Computed values

Formula & Space group & System & Functional & Result \\
\hline
tetragonal Os2Ta & I41/amd, tetragonal & compare: mixture & LDA & LDA equilibrium volume 14.85 Å3/atom; LDA-calculated formation enthalpy ΔHf at 0 K -0.181 eV per atom \\
Ir4B & P21/m & - & r2SCAN & V/N 13 Å3/atom \\
orthorhombic WRu2O7 & Cmmm, orthorhombic & - & r²SCAN+rVV10 & maximum atomic magnetic moment μ_max 0.60 μ_B; volume magnetization μ0M 0.00 T; absolute spin polarisation at the Fermi level 0.00 %; energy change from FM to the most stable non-FM ordering -50 meV per magnetic atom \\
orthorhombic VZnCuO4 & I212121, orthorhombic & (112) surface & r²SCAN+U+rVV10 & surface energy 1.0 J/m² \\
tetragonal BiVTa2 & P42/mmc, tetragonal & - & r²SCAN+rVV10 & density 14.30 g/cc; decomposition energy (negative if stable) 249 meV/atom; cohesive energy 5.84 eV per atom; N(EF) 0.29 per eV per atom \\
monoclinic SbBr & P21/m, monoclinic & (10-1) surface & r²SCAN+rVV10 & E_vac − E_VBM 5.9 eV \\
Cr2VO6 & P42/mnm & - & r²SCAN+U & net magnetic moment μ 0.6 μ_B/atom \\
KTiTe2 & R-3m & double counting: fixed, bands: pbesol, kelvin: 600 & PBEsol+DMFT at 600 K with a fixed double counting, paramagnetic & PM-state E_gap (DMFT) 0.0 eV; m*/m_DFT from DMFT 1.86; DMFT Sommerfeld coefficient Cel/T per formula unit 27.1 mJ/(mol K²); largest screened local moment along one axis from paramagnetic DMFT 0.76 μ_B; largest DMFT instantaneous local moment m_inst along the spin quantisation axis 1.66 μ_B \\
W2MnCoB2 & Pmn21 & - & r2SCAN & net magnetic moment μ 0.0 μ_B/atom \\
cubic TaHfRb2Te6 & Fm-3m, cubic & - & r²SCAN+rVV10 & density 6.28 g/cc; decomposition energy (negative if stable) 196 meV/atom; cohesive energy 3.84 eV per atom; N(EF) 0.44 per eV per atom \\
monoclinic CuAgY2O4 & P2/c, monoclinic & - & r2SCAN & V/N 15 Å3/atom \\
LiMnAs & P4/nmm & - & r²SCAN+rVV10 & enthalpy of formation -0.6 eV per atom \\